DFT results

calcium tin fluoride Ca₅Sn₃F in #140 / DFT (r2SCAN) / mean Bader basin volume (Ca): 15.7 Å³ / mean Bader basin volume (Sn): 51.7 Å³ / mean Bader basin volume (F): 15.5 Å³
C₁₈H₁₇F₃N₂ in #2 / r²SCAN+rVV10 / mean Bader basin volume (C): 10.4 Å³ / mean Bader basin volume (H): 6.6 Å³ / mean Bader basin volume (N): 11.9 Å³ / mean Bader basin volume (F): 15.3 Å³
erbium silver telluride ErAgTe₂ in #113 / r²SCAN+rVV10 / mean Bader basin volume (Ag): 22.8 Å³ / mean Bader basin volume (Er): 16.6 Å³ / mean Bader basin volume (Te): 37.4 Å³
potassium barium gallium fluoride KBa₂Ga₂F₁₁ in #139 / DFT (r2SCAN) / mean Bader basin volume (K): 22.7 Å³ / mean Bader basin volume (Ba): 22.3 Å³ / mean Bader basin volume (Ga): 6.4 Å³ / mean Bader basin volume (F): 15.1 Å³
C₁₄H₁₆O₂ in #2 / r²SCAN+rVV10 / mean Bader basin volume (C): 8.2 Å³ / mean Bader basin volume (H): 6.6 Å³ / mean Bader basin volume (O): 15.6 Å³
Ta-Mn-Ni-Pt compound TaMnNiPt in #47 / DFT (r2SCAN) / mean Bader basin volume (Ta): 13.2 Å³ / mean Bader basin volume (Mn): 11.0 Å³ / mean Bader basin volume (Ni): 12.0 Å³ / mean Bader basin volume (Pt): 19.0 Å³
rubidium silver niobium chloride RbAg₂NbCl₈ in #2 / r²SCAN+rVV10 / mean Bader basin volume (Rb): 29.0 Å³ / mean Bader basin volume (Ag): 20.9 Å³ / mean Bader basin volume (Nb): 10.9 Å³ / mean Bader basin volume (Cl): 30.1 Å³
calcium iron cobalt boride Ca₂FeCoB₂ in #115 / r²SCAN+rVV10 / mean Bader basin volume (Ca): 21.1 Å³ / mean Bader basin volume (Fe): 11.9 Å³ / mean Bader basin volume (Co): 12.3 Å³ / mean Bader basin volume (B): 16.1 Å³
cesium rubidium nickel hydride CsRbNiH₆ in #156 / r²SCAN+rVV10 / mean Bader basin volume (Cs): 36.9 Å³ / mean Bader basin volume (Rb): 28.2 Å³ / mean Bader basin volume (Ni): 11.9 Å³ / mean Bader basin volume (H): 10.4 Å³
Rh4Zn3Ga in I4/mmm / DFT (r2SCAN) / mean Bader basin volume (Rh): 16.1 Å³ / mean Bader basin volume (Zn): 10.4 Å³ / mean Bader basin volume (Ga): 10.8 Å³
Sr6Sb3O2 in I4/mmm / r²SCAN+rVV10 / mean Bader basin volume (Sr): 20.1 Å³ / mean Bader basin volume (Sb): 56.4 Å³ / mean Bader basin volume (O): 18.7 Å³
zirconium iridium germanide Zr₂IrGe₂ in #127 / DFT (r2SCAN) / mean Bader basin volume (Zr): 14.8 Å³ / mean Bader basin volume (Ir): 23.6 Å³ / mean Bader basin volume (Ge): 17.2 Å³
Ba₂Au₄Ge₃Sb in #115 / DFT (r2SCAN) / mean Bader basin volume (Ba): 25.5 Å³ / mean Bader basin volume (Au): 25.5 Å³ / mean Bader basin volume (Ge): 19.9 Å³ / mean Bader basin volume (Sb): 25.3 Å³
Sc-Zr-Rh compound Sc₅ZrRh₄ in #123 / DFT (r2SCAN) / mean Bader basin volume (Sc): 10.9 Å³ / mean Bader basin volume (Zr): 29.4 Å³ / mean Bader basin volume (Rh): 24.0 Å³
zirconium titanium selenide ZrTiSe₃ in #12 / DFT (r2SCAN) / mean Bader basin volume (Zr): 13.8 Å³ / mean Bader basin volume (Ti): 10.8 Å³ / mean Bader basin volume (Se): 29.0 Å³
titanium vanadium fluoride TiVF₆ in #148 / r²SCAN+U / mean Bader basin volume (Ti): 6.7 Å³ / mean Bader basin volume (V): 9.6 Å³ / mean Bader basin volume (F): 15.1 Å³
Ba₄Al₃TiO₄(PO₄)₄F₄ in #2 / DFT (r2SCAN) / mean Bader basin volume (Ba): 23.0 Å³ / mean Bader basin volume (Al): 3.1 Å³ / mean Bader basin volume (Ti): 6.8 Å³ / mean Bader basin volume (P): 2.7 Å³ / mean Bader basin volume (O): 14.0 Å³ / mean Bader basin volume (F): 13.2 Å³
SmCoSb3 in Pbcm / DFT (r2SCAN) / mean Bader basin volume (Sm): 19.5 Å³ / mean Bader basin volume (Co): 13.4 Å³ / mean Bader basin volume (Sb): 27.8 Å³
calcium palladium hydride Ca₂PdH₆ in #139 / DFT (r2SCAN) / mean Bader basin volume (Ca): 12.9 Å³ / mean Bader basin volume (Pd): 18.8 Å³ / mean Bader basin volume (H): 7.5 Å³
Sc-Cu-Al compound ScCu₆Al₆ in #71 / DFT (r2SCAN) / mean Bader basin volume (Sc): 11.7 Å³ / mean Bader basin volume (Cu): 16.8 Å³ / mean Bader basin volume (Al): 11.2 Å³
strontium metasilicate (SrSiO₃) in #19 / DFT (r2SCAN) / mean Bader basin volume (Sr): 17.6 Å³ / mean Bader basin volume (Si): 2.8 Å³ / mean Bader basin volume (O): 16.9 Å³
C₅H₈Cl₃GaN₂ in #15 / r²SCAN+rVV10 / mean Bader basin volume (N): 11.0 Å³ / mean Bader basin volume (H): 6.3 Å³ / mean Bader basin volume (Ga): 10.9 Å³ / mean Bader basin volume (C): 10.1 Å³ / mean Bader basin volume (Cl): 33.9 Å³
barium manganese germanide Ba₂Mn₅Ge₄ in #12 / DFT (r2SCAN) / mean Bader basin volume (Ba): 29.0 Å³ / mean Bader basin volume (Mn): 15.2 Å³ / mean Bader basin volume (Ge): 28.7 Å³
C₁₃H₁₅Cl₂NO₂ in #2 / r²SCAN+rVV10 / mean Bader basin volume (C): 10.5 Å³ / mean Bader basin volume (H): 4.8 Å³ / mean Bader basin volume (O): 20.5 Å³ / mean Bader basin volume (N): 13.4 Å³ / mean Bader basin volume (Cl): 31.8 Å³